First-principles data

Formula; Symmetry; Theory; Average high-frequency dielectric constant; Orientationally averaged refractive index in the long-wavelength limit
GaPSSe3; P1; r2SCAN+D3(BJ)-ATM; 6.064; 2.463